* hydroxylated monoclinic ZrO$_2$(-111) surface (4.5 bridging OH/nm²), surface O atom (bonded to 2 Zr; accepting an H bond from N; 0.4 Å below the adsorbate-free surface's top heavy atom) beside reacted Hf(NEt2)4 (turned into C16H41HfN4 (with H from the slab, on O)), θ = 0.56 nm⁻²: r2SCAN ΔSCF on r2SCAN+rVV10 geometries (remark: its lab check passed, but had no case like this; other products may be lower) O 1s binding energy (referenced to the vacuum level of the adsorbate-free surface, calibrated to one measured line) 533.59 eV, E$_B$(O 1s) − E$_B$(substrate O 1s) -1.07 eV, initial-state contribution to the substrate-referenced oxygen 1s binding-energy shift -0.93 eV, O 1s XPS shift due to final-state effects, measured from the substrate's own peak -0.14 eV
* wurtzite GaN (P63mc), Ge on Ga's site next to a vacancy of N, charge +1, spin 1/2, about C3v symmetry, nucleus: Ga with 4 N at 1.94 to 1.95 Å, 5.2 Å from the atom with the most spin: DD-PBE0 on HSE06 geometries (remark: the isotropic part lacks core polarization) A$_{iso}$(⁶⁹Ga) -12.7 MHz, dipolar hyperfine coupling T(⁶⁹Ga) (A∥ = A$_{iso}$ + 2T) 0.39 MHz
* NiSi (Pnma), random substitution of silicon by aluminum, 6.2 defects per 100 lattice sites, i.e. 12% of the Si sublattice: DFT (PBEsol) d$_{min}$(Al–Al) 2.73 Å, shortest Al–Si distance 2.61 Å, shortest Al–Ni distance 2.31 Å, d$_{min}$(Si–Si) 2.57 Å, shortest Si–Ni distance 2.22 Å, d$_{min}$(Ni–Ni) 2.56 Å
* GeO$_2$ glass, one H2O molecule, most stable location in one simulation box, center-to-nearest-atom distance in undisturbed glass: 2.35 Å, shortest contact: H···O 1.74 Å: rev-vdW-DF2 on r2SCAN+rVV10 geometries (remark: not checked against measurements; a learned potential made the glass) solution energy E$_{sol}$ (gas-phase reference, negative = bound) -0.81 eV